First-principles data

compound & system & functional & mean length of the Ce–O bonds to the ligand's carboxyl donors [Å] & mean bond length ⟨Ce–O$_w$⟩ [Å] & number of hydrogen bonds donated to outer-sphere water molecules & number of hydrogen bonds accepted from outer-sphere water molecules \\
\hline
[Ce(C$_2$H$_3$O$_2$)$_2$(H$_2$O)$_6$]⁺(aq) & capped square antiprismatic, doublet, ligand bound by 3 carboxyl O; ligand, in any protonation state: acetate & B3LYP-D4/C-PCM with 12 explicit outer waters & 2.609 & 2.616 & 9 & 10 \\
[Ce(C$_2$O$_4$)$_2$(H$_2$O)$_4$]- in aqueous media & dodecahedral, doublet, ligand bound by 4 carboxyl O; ligand, in any protonation state: oxalate & B3LYP-D4/C-PCM with 12 explicit outer waters & 2.490 & 2.620 & 6 & 9 \\